{"compound": "monoclinic Cs₂PbZn₂S₄", "space_group": "C2/m, no. 12", "system": "(010) slab, 4.0 Å film", "method": "HSE03+SOC", "ionisation energy [eV]": 4.85}
{"compound": "monoclinic Sc₂V₃O₈", "space_group": "C2/m, no. 12", "system": "(100) slab, 5.0 Å film", "method": "hybrid DFT (HSE06)", "ionisation energy [eV]": 1.83}